Relaxed structures from a DFT study of O on C's site at the Frank partial of interstitial type in C (Fd-3m)

They can include metastable forms and reference structures, such as a clean host or a free molecule. Learned potentials proposed many of the starting structures, and made any amorphous part.

The defect in the dipole's cell (C623O), relaxed in r2SCAN:
624
Lattice="13.1884 -13.3421 0.0001 13.2961 13.3421 0.0001 0 0 10.0687" pbc="T T T"
C 16.67 -8.151 0.004
C 16.696 -6.622 0.029
C 12.282 -6.46 0.008
C 9.33 -6.072 0.002
C 13.758 -5.958 0.023
C 9.313 -4.506 0.028
C 10.791 -3.915 0.048
C 15.321 3.925 0.05
C 16.802 4.515 0.029
C 12.35 5.971 0.012
C 16.791 6.083 0
C 13.834 6.473 0.002
C 9.401 6.633 0.034
C 9.43 8.16 -0.001
C 18.175 -6.249 0.051
C 18.205 -4.684 0.069
C 13.769 -4.417 0.051
C 19.68 -4.316 0.07
C 15.264 -3.948 0.069
C 19.735 -2.736 0.089
C 15.286 -2.382 0.1
C 10.782 -2.344 0.082
C 7.782 -1.943 0.084
C 16.787 -1.916 0.129
C 12.289 -1.814 0.091
C 12.301 -0.246 0.12
C 13.805 0.261 0.121
C 13.818 1.83 0.097
C 9.317 1.928 0.133
C 18.329 1.952 0.085
C 10.819 2.396 0.105
C 15.328 2.355 0.084
C 6.367 2.746 0.093
C 10.839 3.961 0.075
C 6.418 4.327 0.074
C 12.337 4.431 0.057
C 7.893 4.695 0.073
C 7.915 6.259 0.054
C 16.78 -0.299 0.194
C 9.326 0.31 0.196
C 7.851 -0.16 0.297
C 18.256 0.17 0.296
C 5.333 -0.9 1.006
C 20.775 0.91 1.005
C 23.573 -1.249 1.135
C 3.878 -0.721 1.071
C 22.238 -0.705 1.09
C 3.867 0.714 1.093
C 22.229 0.73 1.069
C 2.532 1.26 1.141
C 24.912 1.276 1.147
C 14.493 12.075 1.146
C 12.997 -12.576 1.153
C 15.846 -10.583 1.204
C 11.586 -10.53 1.187
C 13.007 -10.008 1.202
C 8.636 -8.699 1.218
C 13.013 -8.493 1.232
C 10.092 -8.069 1.231
C 14.472 -8.011 1.248
C 7.138 -6.305 1.241
C 7.119 -4.749 1.245
C 4.126 -3.134 1.187
C 21.947 -3.108 1.218
C 23.444 -2.746 1.191
C 5.552 -2.388 1.181
C 20.559 2.398 1.182
C 4.152 3.116 1.224
C 21.987 3.144 1.189
C 18.996 4.759 1.245
C 18.979 6.315 1.242
C 11.624 6.509 1.243
C 11.635 8.031 1.221
C 16.027 8.08 1.225
C 13.101 8.508 1.218
C 17.48 8.71 1.215
C 13.103 10.02 1.193
C 14.525 10.54 1.183
C 13.11 12.586 1.151
C 17.388 -8.724 1.26
C 18.897 -6.846 1.308
C 10.073 -6.537 1.256
C 14.489 -6.488 1.276
C 15.972 -6.054 1.294
C 11.542 -5.963 1.272
C 20.402 -4.929 1.306
C 15.996 -4.504 1.321
C 11.537 -4.415 1.3
C 17.484 -4.087 1.338
C 8.568 -4.035 1.29
C 13.028 -3.893 1.315
C 8.536 -2.417 1.333
C 13.035 -2.337 1.344
C 17.575 2.427 1.333
C 13.078 3.922 1.326
C 17.546 4.045 1.291
C 8.613 4.099 1.342
C 14.578 4.431 1.302
C 10.105 4.521 1.327
C 5.688 4.939 1.309
C 14.59 5.978 1.261
C 10.128 6.066 1.302
C 16.051 6.549 1.25
C 7.174 6.859 1.306
C 8.708 8.732 1.256
C 17.522 -2.494 1.376
C 19.019 -2.089 1.421
C 10.035 -1.829 1.351
C 14.543 -1.839 1.361
C 14.549 -0.265 1.387
C 10.06 -0.229 1.417
C 16.047 0.243 1.416
C 11.557 0.282 1.389
C 16.074 1.841 1.352
C 11.561 1.86 1.367
C 7.083 2.099 1.424
C 13.069 2.359 1.354
C 8.581 2.506 1.38
C 18.985 -0.428 1.665
C 7.121 0.437 1.667
C 5.732 -0.066 2.156
C 20.374 0.074 2.154
C 21.47 -1.041 2.339
C 4.635 1.048 2.342
C 13.672 -12.065 2.416
C 3.361 -2.727 2.431
C 3.253 -1.241 2.36
C 1.862 -0.752 2.393
C 24.252 -0.749 2.398
C 1.855 0.757 2.401
C 24.245 0.761 2.393
C 22.856 1.25 2.36
C 22.751 2.737 2.433
C 15.249 10.046 2.448
C 10.949 10.064 2.449
C 12.398 10.539 2.445
C 12.436 12.074 2.412
C 13.711 -10.526 2.455
C 10.865 -10.034 2.452
C 15.153 -10.045 2.469
C 10.837 -8.53 2.483
C 15.189 -8.545 2.501
C 16.67 -8.151 2.522
C 12.285 -7.987 2.497
C 7.87 -6.742 2.5
C 16.696 -6.622 2.548
C 12.283 -6.46 2.525
C 9.33 -6.072 2.519
C 13.758 -5.958 2.54
C 9.313 -4.505 2.545
C 6.383 -4.319 2.491
C 6.324 -2.76 2.478
C 21.241 -2.513 2.472
C 4.859 2.52 2.477
C 19.787 2.77 2.478
C 19.731 4.329 2.491
C 16.8 4.516 2.546
C 21.189 5.063 2.485
C 12.403 6.025 2.463
C 16.786 6.082 2.519
C 13.861 6.483 2.501
C 18.246 6.751 2.5
C 13.843 8.007 2.481
C 9.425 8.158 2.518
C 18.221 8.289 2.484
C 15.284 8.544 2.476
C 10.911 8.572 2.467
C 18.175 -6.248 2.569
C 18.204 -4.684 2.586
C 13.769 -4.417 2.568
C 19.678 -4.316 2.587
C 10.791 -3.915 2.565
C 15.264 -3.948 2.585
C 19.735 -2.736 2.607
C 15.286 -2.382 2.617
C 10.782 -2.343 2.599
C 7.782 -1.943 2.602
C 16.787 -1.916 2.646
C 12.289 -1.813 2.608
C 12.301 -0.245 2.636
C 13.805 0.262 2.636
C 13.817 1.831 2.612
C 18.328 1.952 2.602
C 10.82 2.407 2.625
C 15.327 2.357 2.601
C 6.363 2.743 2.61
C 15.32 3.927 2.567
C 10.835 3.985 2.598
C 6.412 4.324 2.59
C 12.331 4.467 2.591
C 7.882 4.691 2.586
C 7.885 6.263 2.554
C 9.367 6.627 2.552
C 16.78 -0.299 2.711
C 9.327 0.311 2.712
C 9.316 1.931 2.65
C 7.851 -0.16 2.814
C 18.256 0.17 2.813
C 5.332 -0.901 3.524
C 20.776 0.909 3.523
C 3.877 -0.722 3.588
C 22.239 -0.708 3.607
C 3.866 0.713 3.611
C 22.23 0.729 3.587
O 11.756 6.649 3.555
C 12.997 -12.577 3.671
C 15.846 -10.583 3.721
C 11.586 -10.53 3.705
C 13.007 -10.008 3.72
C 8.636 -8.7 3.735
C 13.013 -8.493 3.75
C 10.091 -8.069 3.748
C 4.124 -3.135 3.705
C 21.948 -3.111 3.736
C 23.446 -2.756 3.71
C 5.551 -2.389 3.699
C 23.574 -1.255 3.655
C 2.532 1.26 3.659
C 24.912 1.276 3.665
C 20.559 2.397 3.699
C 4.152 3.116 3.742
C 21.987 3.144 3.706
C 11.668 8.058 3.681
C 16.022 8.077 3.746
C 13.115 8.517 3.731
C 17.477 8.708 3.734
C 13.11 10.024 3.711
C 14.528 10.542 3.701
C 14.494 12.075 3.664
C 13.11 12.584 3.669
C 17.388 -8.724 3.779
C 14.472 -8.011 3.765
C 18.898 -6.847 3.83
C 10.073 -6.537 3.773
C 14.489 -6.488 3.794
C 7.138 -6.305 3.758
C 15.972 -6.054 3.811
C 11.542 -5.963 3.789
C 20.401 -4.93 3.825
C 7.118 -4.749 3.762
C 15.996 -4.504 3.838
C 11.537 -4.415 3.817
C 8.567 -4.035 3.807
C 13.028 -3.893 3.832
C 8.535 -2.417 3.85
C 13.081 3.919 3.846
C 17.546 4.045 3.808
C 14.575 4.428 3.821
C 18.996 4.759 3.762
C 5.689 4.938 3.829
C 9.844 6.002 3.827
C 14.57 5.971 3.791
C 18.978 6.315 3.759
C 16.041 6.546 3.774
C 7.176 6.859 3.831
C 8.708 8.73 3.772
C 17.484 -4.087 3.855
C 17.522 -2.494 3.893
C 13.035 -2.337 3.861
C 19.019 -2.089 3.938
C 10.035 -1.829 3.867
C 14.544 -1.839 3.877
C 14.55 -0.266 3.903
C 10.06 -0.23 3.933
C 16.047 0.242 3.932
C 11.557 0.281 3.904
C 16.075 1.84 3.868
C 11.562 1.858 3.882
C 7.077 2.091 3.942
C 13.07 2.356 3.866
C 17.575 2.427 3.85
C 8.571 2.495 3.899
C 8.597 4.078 3.863
C 10.086 4.524 3.85
C 18.985 -0.428 4.182
C 7.118 0.434 4.185
C 5.731 -0.068 4.675
C 20.374 0.073 4.671
C 13.671 -12.065 4.934
C 3.251 -1.243 4.878
C 21.47 -1.043 4.856
C 1.862 -0.753 4.911
C 24.252 -0.753 4.915
C 1.854 0.756 4.92
C 24.246 0.758 4.91
C 4.634 1.047 4.859
C 22.856 1.249 4.877
C 12.435 12.068 4.93
C 13.711 -10.527 4.973
C 10.865 -10.035 4.97
C 15.153 -10.046 4.986
C 10.837 -8.53 5
C 15.189 -8.546 5.018
C 16.67 -8.151 5.04
C 12.285 -7.987 5.014
C 7.87 -6.742 5.017
C 12.283 -6.46 5.042
C 9.33 -6.072 5.036
C 6.383 -4.319 5.008
C 6.324 -2.761 4.995
C 3.359 -2.73 4.95
C 21.242 -2.515 4.989
C 4.858 2.519 4.995
C 22.751 2.736 4.951
C 19.787 2.769 4.995
C 19.731 4.328 5.008
C 21.189 5.062 5.002
C 16.787 6.081 5.038
C 18.246 6.751 5.017
C 13.821 7.987 5.011
C 9.426 8.145 5.026
C 18.221 8.289 5.001
C 10.923 8.509 4.987
C 15.273 8.534 4.997
C 10.958 10.032 4.965
C 15.245 10.04 4.968
C 12.398 10.528 4.964
C 16.696 -6.622 5.066
C 18.175 -6.249 5.089
C 13.758 -5.958 5.058
C 18.204 -4.685 5.104
C 9.313 -4.506 5.062
C 13.769 -4.417 5.085
C 19.679 -4.317 5.105
C 10.791 -3.915 5.082
C 15.264 -3.948 5.103
C 19.735 -2.737 5.124
C 15.286 -2.382 5.134
C 10.782 -2.344 5.116
C 7.781 -1.943 5.119
C 12.289 -1.814 5.124
C 13.82 1.825 5.129
C 18.328 1.952 5.119
C 10.818 2.397 5.139
C 15.329 2.354 5.118
C 6.362 2.741 5.129
C 15.323 3.923 5.086
C 10.839 3.965 5.113
C 6.411 4.322 5.112
C 12.353 4.409 5.122
C 16.802 4.514 5.064
C 7.879 4.688 5.114
C 7.88 6.26 5.111
C 13.844 6.453 5.068
C 9.359 6.62 5.073
C 16.787 -1.916 5.163
C 16.78 -0.299 5.228
C 12.301 -0.247 5.152
C 9.326 0.309 5.23
C 13.806 0.259 5.152
C 9.315 1.925 5.167
C 7.85 -0.162 5.332
C 18.256 0.17 5.33
C 12.487 5.86 5.29
C 5.332 -0.902 6.041
C 20.776 0.908 6.039
C 3.877 -0.723 6.106
C 22.24 -0.71 6.124
C 3.866 0.713 6.128
C 22.23 0.727 6.104
C 12.997 -12.578 6.188
C 15.846 -10.584 6.239
C 11.586 -10.53 6.222
C 13.007 -10.008 6.237
C 4.124 -3.136 6.223
C 23.449 -2.765 6.225
C 5.551 -2.389 6.216
C 23.575 -1.261 6.168
C 2.531 1.259 6.176
C 24.912 1.275 6.182
C 20.559 2.397 6.216
C 21.987 3.143 6.223
C 13.1 10.01 6.231
C 14.522 10.535 6.219
C 14.491 12.071 6.181
C 13.109 12.582 6.186
C 8.636 -8.7 6.252
C 17.388 -8.725 6.297
C 13.012 -8.493 6.267
C 10.091 -8.069 6.265
C 14.472 -8.011 6.282
C 10.073 -6.537 6.29
C 14.489 -6.488 6.311
C 7.138 -6.306 6.276
C 15.972 -6.054 6.329
C 11.542 -5.963 6.306
C 20.404 -4.932 6.343
C 7.118 -4.749 6.279
C 11.536 -4.415 6.334
C 8.567 -4.036 6.324
C 13.028 -3.893 6.349
C 21.95 -3.115 6.251
C 4.152 3.116 6.259
C 17.547 4.044 6.326
C 14.584 4.417 6.345
C 18.996 4.758 6.28
C 5.687 4.938 6.348
C 14.602 5.97 6.323
C 10.126 6.055 6.327
C 18.979 6.315 6.276
C 11.626 6.478 6.326
C 16.055 6.544 6.3
C 11.64 7.998 6.264
C 16.023 8.076 6.265
C 13.095 8.494 6.258
C 8.711 8.726 6.288
C 17.477 8.708 6.252
C 18.895 -6.847 6.354
C 15.996 -4.504 6.355
C 17.484 -4.087 6.373
C 17.522 -2.494 6.411
C 8.535 -2.418 6.367
C 13.035 -2.337 6.378
C 10.034 -1.83 6.385
C 14.544 -1.84 6.395
C 14.55 -0.268 6.421
C 16.048 0.241 6.45
C 11.556 0.277 6.421
C 11.562 1.848 6.4
C 16.076 1.838 6.386
C 13.078 2.332 6.394
C 17.576 2.426 6.368
C 8.579 2.502 6.415
C 13.09 3.869 6.375
C 8.612 4.093 6.379
C 10.104 4.511 6.361
C 7.172 6.856 6.355
C 19.02 -2.089 6.455
C 10.06 -0.233 6.451
C 7.082 2.096 6.46
C 18.985 -0.429 6.699
C 7.12 0.436 6.702
C 5.732 -0.067 7.191
C 20.374 0.073 7.188
C 3.251 -1.243 7.395
C 21.47 -1.043 7.372
C 1.861 -0.754 7.428
C 24.252 -0.753 7.431
C 1.854 0.755 7.436
C 24.245 0.758 7.426
C 4.635 1.048 7.376
C 22.856 1.249 7.393
C 12.435 12.069 7.448
C 13.671 -12.065 7.451
C 13.711 -10.527 7.489
C 10.865 -10.035 7.486
C 15.153 -10.046 7.503
C 10.837 -8.53 7.517
C 15.189 -8.546 7.536
C 12.285 -7.987 7.531
C 7.871 -6.742 7.534
C 6.383 -4.319 7.525
C 6.324 -2.761 7.512
C 3.358 -2.73 7.467
C 21.243 -2.515 7.506
C 4.86 2.52 7.512
C 22.751 2.736 7.467
C 19.787 2.769 7.512
C 19.731 4.328 7.525
C 21.189 5.062 7.519
C 18.25 6.751 7.536
C 13.826 7.992 7.527
C 9.431 8.154 7.549
C 18.222 8.289 7.519
C 10.916 8.545 7.519
C 15.275 8.537 7.514
C 10.953 10.046 7.491
C 15.244 10.041 7.484
C 12.396 10.53 7.482
C 16.669 -8.151 7.557
C 16.695 -6.622 7.584
C 12.282 -6.46 7.559
C 18.174 -6.249 7.607
C 9.33 -6.072 7.553
C 13.758 -5.958 7.575
C 18.205 -4.685 7.621
C 9.313 -4.506 7.579
C 13.769 -4.417 7.603
C 19.681 -4.318 7.622
C 10.791 -3.915 7.599
C 15.264 -3.948 7.62
C 19.736 -2.738 7.641
C 10.782 -2.345 7.633
C 7.782 -1.944 7.636
C 12.289 -1.815 7.642
C 18.329 1.951 7.636
C 15.331 2.35 7.638
C 6.366 2.744 7.646
C 15.326 3.92 7.605
C 10.839 3.954 7.628
C 6.417 4.325 7.627
C 12.339 4.417 7.617
C 16.805 4.513 7.583
C 7.892 4.693 7.626
C 12.347 5.962 7.601
C 16.795 6.082 7.558
C 7.915 6.257 7.607
C 13.835 6.467 7.566
C 9.402 6.627 7.581
C 15.286 -2.382 7.652
C 16.788 -1.916 7.68
C 16.78 -0.299 7.746
C 12.301 -0.249 7.671
C 9.326 0.308 7.747
C 13.808 0.254 7.674
C 13.822 1.815 7.651
C 9.316 1.925 7.684
C 10.818 2.391 7.657
C 7.851 -0.162 7.849
C 18.256 0.17 7.847
C 5.332 -0.901 8.558
C 3.878 -0.722 8.622
C 22.239 -0.708 8.641
C 3.867 0.714 8.645
C 22.229 0.729 8.621
C 20.775 0.909 8.556
C 12.997 -12.577 8.705
C 11.586 -10.53 8.739
C 4.124 -3.135 8.739
C 23.446 -2.753 8.745
C 5.552 -2.389 8.733
C 23.573 -1.254 8.687
C 2.532 1.26 8.693
C 24.911 1.276 8.698
C 20.559 2.397 8.733
C 21.987 3.144 8.74
C 13.1 10.015 8.747
C 14.522 10.537 8.735
C 14.492 12.073 8.698
C 13.11 12.584 8.703
C 15.847 -10.583 8.755
C 13.007 -10.008 8.754
C 8.636 -8.7 8.769
C 17.39 -8.724 8.813
C 13.012 -8.493 8.784
C 10.092 -8.069 8.782
C 14.472 -8.011 8.8
C 10.073 -6.537 8.807
C 14.488 -6.488 8.828
C 7.139 -6.305 8.793
C 15.971 -6.054 8.846
C 11.542 -5.963 8.823
C 7.119 -4.749 8.796
C 8.568 -4.036 8.842
C 21.949 -3.11 8.769
C 4.153 3.116 8.776
C 17.548 4.044 8.844
C 18.998 4.758 8.797
C 14.575 5.973 8.825
C 10.128 6.062 8.849
C 18.982 6.316 8.794
C 11.617 6.495 8.832
C 16.046 6.546 8.808
C 11.633 8.018 8.788
C 16.023 8.078 8.779
C 13.096 8.501 8.776
C 8.711 8.73 8.806
C 17.478 8.709 8.768
C 18.905 -6.848 8.865
C 20.407 -4.931 8.859
C 15.996 -4.503 8.872
C 11.536 -4.416 8.852
C 17.484 -4.087 8.889
C 13.028 -3.893 8.867
C 17.522 -2.494 8.928
C 8.536 -2.417 8.884
C 13.035 -2.337 8.896
C 10.034 -1.83 8.902
C 14.544 -1.841 8.913
C 14.55 -0.269 8.94
C 11.557 0.278 8.939
C 16.076 1.838 8.904
C 11.562 1.85 8.917
C 13.073 2.345 8.903
C 17.576 2.425 8.885
C 8.581 2.503 8.932
C 13.08 3.899 8.876
C 8.615 4.097 8.894
C 14.576 4.424 8.855
C 10.105 4.513 8.878
C 5.692 4.939 8.863
C 7.191 6.856 8.864
C 19.02 -2.089 8.972
C 10.06 -0.232 8.968
C 16.048 0.241 8.968
C 7.083 2.098 8.976
C 18.985 -0.428 9.216
C 7.121 0.437 9.219
C 5.733 -0.066 9.708
C 20.374 0.074 9.705
C 3.252 -1.242 9.911
C 21.469 -1.041 9.89
C 1.862 -0.752 9.944
C 24.252 -0.748 9.949
C 24.245 0.761 9.944
C 4.636 1.049 9.893
C 22.856 1.25 9.91
C 13.672 -12.064 9.967
C 13.711 -10.526 10.006
C 10.865 -10.034 10.004
C 15.153 -10.045 10.02
C 10.837 -8.53 10.034
C 12.285 -7.987 10.049
C 6.384 -4.319 10.042
C 6.325 -2.76 10.029
C 3.36 -2.728 9.983
C 21.241 -2.513 10.023
C 1.854 0.757 9.953
C 4.861 2.521 10.029
C 22.751 2.737 9.985
C 19.787 2.77 10.029
C 19.732 4.328 10.043
C 21.19 5.063 10.036
C 13.828 7.998 10.039
C 18.223 8.29 10.035
C 15.277 8.54 10.029
C 10.914 8.558 10.035
C 15.246 10.044 10
C 10.951 10.056 10.008
C 12.396 10.536 9.999
C 12.435 12.073 9.964
C 15.189 -8.545 10.052
C 7.871 -6.741 10.052
C 18.249 6.752 10.05
